Computed values

Mn-Au compound MnAu5 (space group Pmmn) by phonons alone in PBEsol, with the spins held in order, at 300 K → phonon-limited electron MFP at 300 K 13.5 nm, phonon-limited electrical resistivity at 300 K 15.33 μΩ cm
layered double perovskite BaLaCo2O6 by phonons alone in PBEsol, with the spins held in order, at 300 K → phonon-limited electron MFP at 300 K 5.7 nm, phonon-limited electrical resistivity at 300 K 39.09 μΩ cm
Mn5Ga2Si (space group I4/mmm) by phonons alone in PBEsol, with the spins held in order, at 300 K → phonon-limited electron MFP at 300 K 8.5 nm, phonon-limited electrical resistivity at 300 K 25.04 μΩ cm
Gd-Pd compound GdPd3 (space group Pm-3m) by phonons alone in PBEsol, with the spins held in order, at 300 K → phonon-limited electron MFP at 300 K 20.5 nm, phonon-limited electrical resistivity at 300 K 9.83 μΩ cm
Fe-Pt-Ag compound Fe3Pt4Ag (space group P4/mmm) by phonons alone in PBEsol, with the spins held in order, at 300 K → phonon-limited electron MFP at 300 K 28.9 nm, phonon-limited electrical resistivity at 300 K 5.08 μΩ cm
Ti-Fe-Al compound TiFe14Al (space group Cmmm) by phonons alone in PBEsol, with the spins held in order, at 300 K → phonon-limited electron MFP at 300 K 4.9 nm, phonon-limited electrical resistivity at 300 K 33.08 μΩ cm
Mn-Pt-Sn compound MnPt12Sn3 (space group P4/mmm) by phonons alone in PBEsol, with the spins held in order, at 300 K → phonon-limited electron MFP at 300 K 5.9 nm, phonon-limited electrical resistivity at 300 K 45.85 μΩ cm
Zr-Fe-Ga compound ZrFe6Ga6 (space group Immm) by phonons alone in PBEsol, with the spins held in order, at 300 K → phonon-limited electron MFP at 300 K 4.6 nm, phonon-limited electrical resistivity at 300 K 41.17 μΩ cm
Mn-Co compound Mn5Co3 (space group Cmmm) by phonons alone in PBEsol, with the spins held in order, at 300 K (remark: relaxed again to a volume 9% smaller than its try's) → phonon-limited electron MFP at 300 K 15.3 nm, phonon-limited electrical resistivity at 300 K 16.76 μΩ cm